DFT-r2SCAN gives a gallium atom occupying a hafnium lattice site (GaHf) in HfZrO4 (Pc) (net spin 2 μB at charge +1 and 1 μB at charge 0, in a metastable form at charge +1) (remark: the same atoms are lower as another defect; one charge would lose its carrier to a band; the host itself traps this carrier about as well; this method missed its lab check) a transition level ε(+/0) measured from the VBM of -0.11 eV and a transition level ε(+/0) measured down from the CBM of 4.57 eV.
DFT-HSE06 gives As on Mg's site in rutile MgF2 (P42/mnm) (remark: the host's gap may be too narrow) a transition level ε(+/0) measured from the VBM of 6.15 eV, a transition level ε(+/0) measured down from the CBM of 3.31 eV, a transition level ε(0/-) measured from the VBM of 7.49 eV, a transition level ε(0/-) measured down from the CBM of 1.98 eV, a transition level ε(-/2-) measured from the VBM of 8.20 eV and a transition level ε(-/2-) measured down from the CBM of 1.26 eV.
r2SCAN with HSE06 band edges gives a carbon atom occupying an oxygen lattice site (CO) in wurtzite BeO (P63mc) (remark: the host's gap may be too narrow) a transition level ε(+/0) measured from the VBM of 3.13 eV, a transition level ε(+/0) measured down from the CBM of 6.44 eV, a transition level ε(0/-) measured from the VBM of 4.36 eV, a transition level ε(0/-) measured down from the CBM of 5.20 eV, a transition level ε(-/2-) measured from the VBM of 5.15 eV and a transition level ε(-/2-) measured down from the CBM of 4.41 eV.
r2SCAN+rVV10 gives N2_Te defect in free-standing single-layer 2H-MoTe2 (remark: such values missed their lab check) a transition level ε(0/-) measured from the VBM of 0.95 eV, a transition level ε(0/-) measured down from the CBM of 0.23 eV and a (0/-1) charge transition level relative to the vacuum level of -4.13 eV.
DFT-r2SCAN predicts that a silicon vacancy defect (VSi) in 3C-SiC (in its lowest form at each charge) (remark: the spin is unsure; not checked against measurements) has a transition level ε(0/-) measured from the VBM of 0.99 eV, a ∂(ε(0/-1) − E_VBM)/∂P of -6 meV/GPa and a ∂(E_CBM − ε(0/-1))/∂P of 3 meV/GPa.
DD-RSH-CAM predicts that a ruthenium atom occupying a zinc lattice site (RuZn) in ZnTe (remark: spin-orbit coupling matters here, and is left out; less sure for a partly filled d or f shell; a charge may not be stable) has a transition level ε(2+/+) measured from the VBM of 0.04 eV and a transition level ε(2+/+) measured down from the CBM of 2.77 eV.
DFT-HSE06 predicts that fluorine in an interstitial position (F_i) in t-HfO2 (remark: a lower state may be missing; a charge may not be stable; the host's gap may be too narrow; this method missed its lab check) has a transition level ε(+/-) measured from the VBM of 2.03 eV and a transition level ε(+/-) measured down from the CBM of 4.28 eV.
DFT-r2SCAN gives a substitutional yttrium dopant (YSi) in Si (net spin 0 μB at charge +1 and 1 μB at charge 0) (remark: this method missed its lab check) a transition level ε(+/0) measured from the VBM of 0.14 eV and a transition level ε(+/0) measured down from the CBM of 0.64 eV.
DFT-r2SCAN predicts that N on O's site in amorphous InGaZnO4 (cooled at 3 K/ps) (at an O site originally bonded to Zn at 1.99 Å, In at 2.03 Å, In at 2.05 Å) (remark: a learned potential made the glass; not checked against measurements, and a related check on crystals missed; one site in one model) has a transition level ε(+/-) measured from the VBM of 0.73 eV.
DD-r2SCAN predicts that carbon in an interstitial position (C_i) in beta-Ga2O3 (C2/m) (in its lowest form at each charge) (remark: not checked against measurements) has a transition level ε(2+/0) measured from the VBM of 4.11 eV, a ∂(ε(+2/0) − E_VBM)/∂P of 5 meV/GPa and a ∂(E_CBM − ε(+2/0))/∂P of 39 meV/GPa.
DFT-HSE06 gives Ta substituting for Mo in an isolated 2H-MoS2 monolayer biaxially stretched by 2% (remark: such values missed their lab check) a transition level ε(+/0) measured from the VBM of -0.25 eV, a transition level ε(+/0) measured down from the CBM of 2.00 eV, a (+1/0) charge transition level relative to the vacuum level of -6.52 eV, a transition level ε(0/-) measured from the VBM of 0.60 eV, a transition level ε(0/-) measured down from the CBM of 1.15 eV and a (0/-1) charge transition level relative to the vacuum level of -5.67 eV.
r2SCAN+rVV10 predicts that Zr on Cl's site in free-standing monolayer ZrNCl (β) (remark: depends on the cell's size; a carrier spreads over the cell; such values missed their lab check) has a transition level ε(2+/+) measured from the VBM of 1.24 eV, a transition level ε(2+/+) measured down from the CBM of 0.95 eV and a (+2/+1) charge transition level relative to the vacuum level of -5.70 eV.
DFT-r2SCAN gives interstitial H next to interstitial O in β-Si3N4 (P63/m) (net spin 1 μB at charge -2 and 0 μB at charge -3, in a metastable form at charge -3) (remark: one charge is never the lowest (negative U); the pair isn't bound at some charges; one charge would lose its carrier to a band; this method missed its lab check) a transition level ε(2-/3-) measured from the VBM of 5.08 eV and a transition level ε(2-/3-) measured down from the CBM of -0.09 eV.
DD-RSH-CAM gives arsenic in an interstitial position (As_i) in Pb2ZrTiO6 (R3m) (remark: a lower state may be missing; this method missed its lab check) a transition level ε(3+/2+) measured from the VBM of 2.76 eV and a transition level ε(3+/2+) measured down from the CBM of 1.62 eV.
Experiment gives GaN (P63mc) a defect level above the valence band of 0.6 eV (for As, donor-like state, approximate value). DFT-HSE06 gives As on Ga's site in wurtzite GaN (P63mc) (net spin 1 μB at charge +1 and 0 μB at charge 0) (remark: one charge is never the lowest (negative U)) a transition level ε(+/0) measured from the VBM of 2.44 eV and a transition level ε(+/0) measured down from the CBM of 0.78 eV.
r2SCAN+rVV10 gives a vacancy of W in free-standing monolayer WSSe (Janus 2H) (remark: such values missed their lab check) a transition level ε(+/0) measured from the VBM of -0.06 eV, a transition level ε(+/0) measured down from the CBM of 1.91 eV, a (+1/0) charge transition level relative to the vacuum level of -5.73 eV, a transition level ε(0/-) measured from the VBM of 1.05 eV, a transition level ε(0/-) measured down from the CBM of 0.80 eV and a (0/-1) charge transition level relative to the vacuum level of -4.61 eV.
HSE06 + a hydrogenic model with r2SCAN's band mass predicts that an aluminum atom occupying a tin lattice site (AlSn) in alpha-SnO (remark: an unsure finite-size correction; this method missed its lab check) has a transition level ε(+/0) measured from the VBM of 0.33 eV and a transition level ε(+/0) measured down from the CBM of 0.01 eV.
DFT-HSE06 predicts that an antimony atom occupying an aluminum lattice site (SbAl) in YAl3N4 (Cm) (an ordered alloy, on the 2a site with 4 N neighbours at a mean 1.96 Å) (remark: the host's gap may be too narrow) has a transition level ε(2+/0) measured from the VBM of 1.92 eV, a transition level ε(2+/0) measured down from the CBM of 1.82 eV, a transition level ε(0/2-) measured from the VBM of 2.85 eV and a transition level ε(0/2-) measured down from the CBM of 0.89 eV.
G₀W₀@r2SCAN + r2SCAN relaxation energies gives interstitial Co in MgO (Fm-3m) (remark: a lower state may be missing; less sure for a partly filled d or f shell; the host's gap may be too narrow; not converged with the cell's size; not checked against measurements) a transition level ε(0/-) measured from the VBM of 7.29 eV.
DFT-HSE06 gives a gold atom occupying an aluminum lattice site (AuAl) in InAl7N8 (Cm) (an ordered alloy, on the 4b site with 4 N neighbours at a mean 1.90 Å) (remark: spin-orbit coupling matters here, and is left out; less sure for a partly filled d or f shell; the host's gap may be too narrow) a transition level ε(-/2-) measured from the VBM of 2.68 eV and a transition level ε(-/2-) measured down from the CBM of 1.87 eV.
DFT-HSE06 gives silicon in an interstitial position (Si_i) in cuprite Cu2O (remark: a lower state may be missing; spin-orbit coupling matters here, and is left out; this method missed its lab check) a transition level ε(+/0) measured from the VBM of 0.65 eV, a transition level ε(+/0) measured down from the CBM of 1.39 eV, a transition level ε(0/-) measured from the VBM of 1.49 eV and a transition level ε(0/-) measured down from the CBM of 0.54 eV.
r2SCAN+rVV10 predicts that Bi_In defect in a free-standing InSe monolayer (remark: such values missed their lab check) has a transition level ε(0/-) measured from the VBM of 2.27 eV, a transition level ε(0/-) measured down from the CBM of -0.20 eV and a (0/-1) charge transition level relative to the vacuum level of -4.00 eV.
DFT-HSE06 predicts that a chromium atom occupying a tellurium lattice site (CrTe) in α-TeO2 (remark: less sure for a partly filled d or f shell; the host's gap may be too narrow; this method missed its lab check) has a transition level ε(2+/+) measured from the VBM of 0.62 eV, a transition level ε(2+/+) measured down from the CBM of 3.59 eV, a transition level ε(+/0) measured from the VBM of 0.96 eV, a transition level ε(+/0) measured down from the CBM of 3.24 eV, a transition level ε(0/-) measured from the VBM of 1.30 eV and a transition level ε(0/-) measured down from the CBM of 2.91 eV.
r2SCAN+rVV10 with HSE06 band edges gives Hf on As's site in monoclinic As2Se3 (P21/c) (on the 4e site with 3 Se neighbours at a mean 2.42 Å) (remark: spin-orbit coupling matters here, and is left out; less sure for a partly filled d or f shell; a charge may not be stable; this method missed its lab check) a transition level ε(2-/3-) measured from the VBM of 1.76 eV and a transition level ε(2-/3-) measured down from the CBM of 0.24 eV.
DFT-HSE06 gives Fe on Ga's site in CuAu-ordered GaAlAs2 (P-4m2) (an ordered alloy) (remark: less sure for a partly filled d or f shell; this method missed its lab check) a transition level ε(0/-) measured from the VBM of 0.56 eV and a transition level ε(0/-) measured down from the CBM of 1.29 eV.
DFT-HSE06 gives As on Se's site in free-standing monolayer 1T-ZrSe2 (remark: such values missed their lab check) a transition level ε(+/-) measured from the VBM of 0.33 eV, a transition level ε(+/-) measured down from the CBM of 0.87 eV and a (+1/-1) charge transition level relative to the vacuum level of -5.84 eV.
DFT-HSE06 predicts that Sn-substitutional Ga in freestanding ML 1T-SnS2 (remark: such values missed their lab check) has a transition level ε(+/-) measured from the VBM of 1.13 eV, a transition level ε(+/-) measured down from the CBM of 1.39 eV and a (+1/-1) charge transition level relative to the vacuum level of -6.31 eV.
DFT-HSE06 gives interstitial C in α-quartz SiO2 (P3221) (in its lowest form at each charge) (remark: not checked against measurements) a transition level ε(0/-) measured from the VBM of 5.75 eV, a ∂(ε(0/-1) − E_VBM)/∂P of -93 meV/GPa and a ∂(E_CBM − ε(0/-1))/∂P of 198 meV/GPa.
DD-r2SCAN predicts that the vacancy-vacancy pair (VO–VO) in ZnO (net spin 1 μB at charge +3 and 0 μB at charge +2) (remark: one charge is never the lowest (negative U); the pair isn't bound at some charges) has a transition level ε(3+/2+) measured from the VBM of 0.97 eV and a transition level ε(3+/2+) measured down from the CBM of 2.38 eV.
DFT-HSE06 predicts that Sn substituting for W adjacent to V_Se in free-standing monolayer 2H-WSe2 (remark: such values missed their lab check) has a transition level ε(-/2-) measured from the VBM of 1.95 eV, a transition level ε(-/2-) measured down from the CBM of 0.13 eV and a (-1/-2) charge transition level relative to the vacuum level of -3.53 eV.
HSE06 + a hydrogenic model with r2SCAN's band mass predicts that Cl on O's site in Zn2SnO4 (P4122) (on the 8d site with 3 Zn + 1 Sn neighbours at a mean 2.04 Å) (remark: the host's gap may be too narrow; this method missed its lab check) has a transition level ε(+/0) measured from the VBM of 3.30 eV and a transition level ε(+/0) measured down from the CBM of 0.03 eV.
DD-r2SCAN predicts that a ruthenium atom occupying a zirconium lattice site (RuZr) in monoclinic ZrO2 (P21/c) (net spin 0 μB at charge -2 and 1 μB at charge -3) (remark: one charge is never the lowest (negative U)) has a transition level ε(2-/3-) measured from the VBM of 5.37 eV and a transition level ε(2-/3-) measured down from the CBM of 0.64 eV.